First-principles data

tetragonal WSi2 (I4/mmm), (001) surface, 7.8 Å film by PBEsol -> density of states within about 0.2 eV of the Fermi level 0.617 states/eV per atom
stishovite (SiO2) (P42/mnm) by MACE-MPA-0 (machine-learned potential) -> formation energy -2.78 eV per atom [observed: formation enthalpy = -874.4 kJ/mol, or -3.0207 eV/atom (stishovite, 298 K)]
PdPtGeSi (No. 11), Bi at the Ge position, 1/8 substitution by PBE -> substitution energy 1.21 eV
CuSnO2 (P4mm) by MACE-MPA-0 (machine-learned potential) (remark: doubtful: it includes the strain energy of another functional's geometry) -> formation energy -0.94 eV per atom
W3Ta2Ti (No. 10) by EAM (force field) -> shear modulus (Hill average) 98.15 GPa, Young's modulus (Hill average) 256.4 GPa, Poisson's ratio (Hill average) 0.306, longitudinal speed of sound in a polycrystal 4.702 km/s, transverse speed of sound in a polycrystal 2.486 km/s, elastic Debye temperature 323.4 K
zinc blende AlAs(110), 16.2 Å thick by HSE06 -> ionization potential 5.80 eV [observed: AlAs (F-43m): ionisation energy = 6 eV]
AgCaAs(11-20) (No. 194), 6.6 Å thick by r2SCAN -> ionization potential 4.52 eV
TaNbC2 (C2/m) by PBE -> shortest distance between two atoms 2.226 Å
Ga3In2P2As3 (No. 8) by PBEsol -> mean electron effective mass 0.03 electron masses
CuPt-ordered InGaSb2 (R3m), (11-20) surface, 6.8 Å film by PBE+D3(BJ) -> electron affinity 4.44 eV
La5Ca3Sr6 (No. 6) by PET-OMAD-S (machine-learned potential) -> volume 42.2 Å³ per atom
SnS2(001) (No. 227), 5.2 Å thick by PBEsol -> mean distance to the nearest neighbour 2.472 Å, distance between the film's outermost nuclei 2.933 Å, shortest distance between two atoms 2.457 Å
AlAgRuTi(110) (No. 216), 6.6 Å thick by PBEsol -> density of states within about 0.2 eV of the Fermi level 0.761 states/eV per atom
AlInPSb(11-20) (No. 156), 8.5 Å thick by PBE -> electron affinity 3.94 eV
Mo2TaW3B2P2 (No. 6) by PET-OMAD-S (machine-learned potential) -> bulk modulus 264 GPa
ThRu2Ge2 (I4/mmm), (100) surface, 8.5 Å film by MACE-MPA-0 (machine-learned potential) -> surface energy 1.58 J/m²
RuAlBi2O6 (No. 148) by PBEsol -> net magnetic moment 0.10 μB per atom
LuNaO2(001) (No. 141), 7.5 Å thick by PW91 -> electron affinity 1.58 eV
HfTiCN (No. 123), neutral vacancy on the Hf sublattice, biaxial ε_∥ = -1%, (001) plane in the ordered lattice's basis, cell size 32 atoms by PBEsol -> mean outward shift of the defect site's first shell of neighbours 0.047 Å, largest shift of a host atom 0.097 Å
monoclinic AlNbO4 (C2/m), (100) surface, 5.8 Å film by revPBE -> calculated smallest direct gap 3.754 eV
ZrSi, (010) film, about 8 Å thick, with Sn for the outermost Si by PBE -> mean distance to the nearest neighbour 2.679 Å, height between the outermost atoms 6.978 Å, distance from a replaced site to the nearest atom of the rest of the film 2.896 Å
anhydrite (CaSO4) (No. 63), (100) facet, 10.5 Å thick by LDA -> calculated smallest direct gap 5.676 eV
WTaSe4 (No. 187), As at the Se position (next to 3 W), +0.5% equibiaxial strain parallel to (0001), As doping level 2.78% by rev-vdW-DF2 (remark: doubtful: the cells may differ in a second way, such as a distortion that only some of them made, so their differences needn't come from the stated change) -> density of states within about 0.4 eV of the Fermi level 0.401 states/eV per atom
Ga2AlIn3S3Se3, Te at the Se position in a sheet, 1/9 substitution by PBEsol (remark: doubtful) -> electron affinity 4.29 eV
Ni2ScLuSb2 (No. 160) by PBE (remark: doubtful: the gap is so narrow that the bands may be inverted) -> hole mass (harmonic mean over directions) 0.301 m_e
Al (No. 225), Ga on a lattice site, 1/27 substitution by PBE -> density of states within about 0.4 eV of the Fermi level 0.413 states/eV per atom
ZnHg2STe2 (No. 44) by PBEsol -> lattice constant a 4.316 Å, lattice constant b 4.385 Å, lattice constant c 18.40 Å
GaSc3O6 (R-3), neutral Sc vacancy (site 1 of 2), 40-atom cell, from the pure elements by r2SCAN+D3(BJ)-ATM (remark: doubtful: it includes the strain energy of another functional's geometry) -> formation energy 15.21 eV
ZnCdMgO3 (No. 156), Li at the Mg position, 1/4 substitution by PBE -> lattice constant a 3.360 Å, lattice constant c 8.413 Å, mean distance from the doped site to its 4 nearest neighbours 2.055 Å, change in volume per atom -0.390 %
WCrMo2B16 (No. 2) by PBEsol -> calculated band gap 0.00 eV
WTiO4 (P21/c), (001) surface, 5.0 Å film by r2SCAN (remark: doubtful: it includes the strain energy of another functional's geometry) -> surface energy 1.10 J/m²
TeSe (No. 3), neutral vacancy on the Se sublattice (next to 1 Se and 1 Te), supercell size: 24 atoms by r2SCAN+D4 -> calculated widest gap near the Fermi level 0.343 eV, calculated gap between filled and empty levels 0.000 eV [observed: undoped Se0.5Te0.5 (alloy, P3121): optical gap = 0.75 eV (approximate, nominal composition, optical absorption)]